## trigonal As2 Ga2 In1 Sb1 (space group P3m1)
PET-OMAD-S (machine-learned potential) results
elastic constant C44: 24.90 GPa
Poisson's ratio (Hill average): 0.279
Vickers hardness (empirical estimate): 4.227 GPa
longitudinal speed of sound in a polycrystal: 4.079 km/s
transverse speed of sound in a polycrystal: 2.259 km/s
elastic Debye temperature: 251.2 K

## CaMgHf2P4 (space group P4/mmm)
MACE-MPA-0 (machine-learned potential) results
elastic constant C44: 43.71 GPa
Poisson's ratio (Hill average): 0.245
longitudinal speed of sound in a polycrystal: 5.430 km/s
transverse speed of sound in a polycrystal: 3.157 km/s
elastic Debye temperature: 389.2 K

## Sc4AlN5 (space group R-3m)
GGA-PBEsol results
elastic constant C44: 151.7 GPa
Poisson's ratio (Hill average): 0.209
longitudinal speed of sound in a polycrystal: 9.968 km/s
transverse speed of sound in a polycrystal: 6.046 km/s
elastic Debye temperature: 906.2 K

## HgZnO2 (space group P3m1)
GGA-PBE results
elastic constant C44: 13.82 GPa
Poisson's ratio (Hill average): 0.400
longitudinal speed of sound in a polycrystal: 3.838 km/s
transverse speed of sound in a polycrystal: 1.567 km/s
elastic Debye temperature: 214.4 K

## fcc Cu
GGA-PBEsol results
elastic constant C44: 93.38 GPa
Poisson's ratio (Hill average): 0.340
longitudinal speed of sound in a polycrystal: 5.188 km/s
transverse speed of sound in a polycrystal: 2.552 km/s
elastic Debye temperature: 379.8 K
expt.: C44 75.1 GPa (A1, single crystal, 298 K, adiabatic), Poisson's ratio 0.35 (fcc, 293 K), longitudinal speed of sound 5.01 km/s (298 K), transverse speed of sound 2.26 km/s (293 K, isotropic solid), Debye temperature 343 K (low-temperature value)

## tetragonal O9 Sn1 Sr3 Zr2 (space group P4/mmm)
SevenNet-l3i5 (machine-learned potential) results
elastic constant C44: 70.91 GPa
Poisson's ratio (Hill average): 0.259
longitudinal speed of sound in a polycrystal: 7.010 km/s
transverse speed of sound in a polycrystal: 3.999 km/s
elastic Debye temperature: 542.5 K

## tetragonal C2 Nb1 Si1 Ta2 (space group I4mm)
MACE-MPA-0 (machine-learned potential) results
elastic constant C44: 58.26 GPa
Poisson's ratio (Hill average): 0.320
longitudinal speed of sound in a polycrystal: 5.684 km/s
transverse speed of sound in a polycrystal: 2.924 km/s
elastic Debye temperature: 404.6 K

## trigonal Al2 Pd1 Si2 (space group P3̄m1)
PET-OMat-S (machine-learned potential) results
elastic constant C44: 43.49 GPa
Poisson's ratio (Hill average): 0.348
longitudinal speed of sound in a polycrystal: 5.563 km/s
transverse speed of sound in a polycrystal: 2.683 km/s
elastic Debye temperature: 346.7 K

## rhombohedral C4 Hf7 Nb1 (space group R3m)
SevenNet-l3i5 (machine-learned potential) results
elastic constant C44: 48.14 GPa

## tetragonal Pd3 Ru2 Si10 (space group I4/mmm)
PET-OMat-S (machine-learned potential) results
elastic constant C44: 11.33 GPa
Poisson's ratio (Hill average): 0.459
longitudinal speed of sound in a polycrystal: 5.247 km/s
transverse speed of sound in a polycrystal: 1.439 km/s
elastic Debye temperature: 194.8 K

## trigonal C1 Ge1 Si4 (space group P3m1)
MACE-MPA-0 (machine-learned potential) results
elastic constant C44: 35.30 GPa
Poisson's ratio (Hill average): 0.324
Vickers hardness (empirical estimate): 5.124 GPa

## NaLiTa2O6 (space group R3)
MACE-MPA-0 (machine-learned potential) results
elastic constant C44: 65.39 GPa
Poisson's ratio (Hill average): 0.222
longitudinal speed of sound in a polycrystal: 5.348 km/s
transverse speed of sound in a polycrystal: 3.198 km/s
elastic Debye temperature: 463.9 K

## rhombohedral Lu1 Sc1 Te2 (space group R3̄m)
SevenNet-0 (machine-learned potential) results
elastic constant C44: 40.76 GPa
Poisson's ratio (Hill average): 0.349
longitudinal speed of sound in a polycrystal: 3.332 km/s
transverse speed of sound in a polycrystal: 1.606 km/s
elastic Debye temperature: 179.9 K

## Ca2Mg4SbBi3 (space group P3m1)
PET-OMAD-S (machine-learned potential) results
elastic constant C44: 26.54 GPa
Poisson's ratio (Hill average): 0.230
longitudinal speed of sound in a polycrystal: 3.635 km/s
transverse speed of sound in a polycrystal: 2.151 km/s
elastic Debye temperature: 231.0 K

## Ba2InSbO6 (space group P4/mmm)
GGA-PBEsol results
elastic constant C44: 68.00 GPa
Poisson's ratio (Hill average): 0.253
longitudinal speed of sound in a polycrystal: 5.831 km/s
transverse speed of sound in a polycrystal: 3.351 km/s
elastic Debye temperature: 456.1 K

## Co2AgAl2 (space group R-3m)
PET-OMat-S (machine-learned potential) results
elastic constant C44: 47.24 GPa
Poisson's ratio (Hill average): 0.328
longitudinal speed of sound in a polycrystal: 5.298 km/s
transverse speed of sound in a polycrystal: 2.679 km/s
elastic Debye temperature: 372.1 K

## rhombohedral F4 Li1 Sc1 (space group R3̄m)
PET-MAD-S 1.6+D3(BJ) (machine-learned potential) results
elastic constant C44: 43.20 GPa
Poisson's ratio (Hill average): 0.295
longitudinal speed of sound in a polycrystal: 5.973 km/s
transverse speed of sound in a polycrystal: 3.219 km/s
elastic Debye temperature: 483.6 K

## tetragonal Ba2 Hg1 O4 Zn1 (space group P4/mmm)
MACE-MPA-0 (machine-learned potential) results
elastic constant C44: 14.54 GPa
Poisson's ratio (Hill average): 0.310
longitudinal speed of sound in a polycrystal: 3.657 km/s
transverse speed of sound in a polycrystal: 1.918 km/s
elastic Debye temperature: 237.7 K

## tetragonal Hf1 O8 Si2 Sn1 (space group I4̄m2)
SevenNet-0 (machine-learned potential) results
elastic constant C44: 83.76 GPa
Poisson's ratio (Hill average): 0.304
longitudinal speed of sound in a polycrystal: 7.338 km/s
transverse speed of sound in a polycrystal: 3.894 km/s
elastic Debye temperature: 581.5 K

## rhombohedral Al1 In1 Sb2 (space group R3m)
PET-OMat-S (machine-learned potential) results
elastic constant C44: 19.01 GPa
Poisson's ratio (Hill average): 0.287
Vickers hardness (empirical estimate): 3.259 GPa
longitudinal speed of sound in a polycrystal: 3.873 km/s
transverse speed of sound in a polycrystal: 2.118 km/s
elastic Debye temperature: 218.7 K

## cubic La1 Li2 Pb1 (space group Fm3̄m)
GGA-PBE results
elastic constant C44: 22.58 GPa
Poisson's ratio (Hill average): 0.244
longitudinal speed of sound in a polycrystal: 3.322 km/s
transverse speed of sound in a polycrystal: 1.934 km/s
elastic Debye temperature: 225.8 K

## rhombohedral BaTiO₃ (space group R3m)
MACE-MPA-0 (machine-learned potential) results
elastic constant C44: 37.62 GPa
Poisson's ratio (Hill average): 0.294
longitudinal speed of sound in a polycrystal: 5.411 km/s
transverse speed of sound in a polycrystal: 2.921 km/s
elastic Debye temperature: 407.9 K
expt.: BaTiO3 (P4mm): Poisson's ratio 0.3 (ceramic, poled, 5.55 g/cm3), longitudinal speed of sound 5.65 km/s (293 K, sample density 5.5 g/cm3), transverse speed of sound 3.03 km/s (density 5.5 g/cm3)

## trigonal Cd1 N2 Si1 (space group P3m1)
GGA-PBE results
remark: doubtful
elastic constant C44: 47.92 GPa
Poisson's ratio (Hill average): 0.302
longitudinal speed of sound in a polycrystal: 6.202 km/s
transverse speed of sound in a polycrystal: 3.304 km/s
elastic Debye temperature: 474.0 K

## trigonal Bi3 Se1 Te2 (space group P3m1)
GFN1-xTB (tight binding) results
elastic constant C44: 31.76 GPa

## trigonal N2 Si1 Zn1 (space group P3m1)
SevenNet-l3i5 (machine-learned potential) results
elastic constant C44: 66.93 GPa
Poisson's ratio (Hill average): 0.307
longitudinal speed of sound in a polycrystal: 7.826 km/s
transverse speed of sound in a polycrystal: 4.130 km/s
elastic Debye temperature: 622.2 K

## tetragonal Co1 P1 W4 (space group P4/mcc)
MACE-MPA-0 (machine-learned potential) results
elastic constant C44: 119.0 GPa
Poisson's ratio (Hill average): 0.328
longitudinal speed of sound in a polycrystal: 5.011 km/s
transverse speed of sound in a polycrystal: 2.533 km/s
elastic Debye temperature: 353.1 K

## AlGa2N3 (space group P-3m1)
MACE-MPA-0 (machine-learned potential) results
elastic constant C44: 105.9 GPa
Poisson's ratio (Hill average): 0.255
longitudinal speed of sound in a polycrystal: 7.870 km/s
transverse speed of sound in a polycrystal: 4.513 km/s
elastic Debye temperature: 710.6 K

## rhombohedral Ag1 Ni1 (space group R3̄m)
EAM (force field) results
elastic constant C44: 33.46 GPa
Poisson's ratio (Hill average): 0.367
longitudinal speed of sound in a polycrystal: 4.309 km/s
transverse speed of sound in a polycrystal: 1.974 km/s
elastic Debye temperature: 271.2 K

## rhombohedral Al10 Cu1 W1 (space group R3̄)
EAM (force field) results
elastic constant C44: 21.59 GPa
Poisson's ratio (Hill average): 0.359
longitudinal speed of sound in a polycrystal: 5.379 km/s
transverse speed of sound in a polycrystal: 2.525 km/s
elastic Debye temperature: 332.7 K

## tetragonal Mg4 Nb1 O8 Y1 (space group I4̄)
SevenNet-l3i5 (machine-learned potential) results
elastic constant C44: 33.61 GPa
Poisson's ratio (Hill average): 0.351
longitudinal speed of sound in a polycrystal: 5.952 km/s
transverse speed of sound in a polycrystal: 2.853 km/s
elastic Debye temperature: 389.9 K

## rhombohedral Al1 Hf2 Zr3 (space group R32)
PET-OMat-S (machine-learned potential) results
elastic constant C44: 42.55 GPa

## trigonal Cd1 Pd1 Pt1 Sb1 (space group P3m1)
PET-MAD-S 1.6 (machine-learned potential) results
elastic constant C44: 51.58 GPa
Poisson's ratio (Hill average): 0.391